Computed values

According to r²SCAN, Y2Pd5Ga [I4mm] has a unscreened plasma energy of free electrons of 3.28 eV, a least unscreened plasma energy over polarisations of 2.95 eV, a lowest plasmon of 11.49 eV, a plasmonic quality −ε1/ε2 at 633 nm of 0.10, a sunlight absorbed by an opaque piece of 42 % and a daylight through a 10 nm film of 23 %.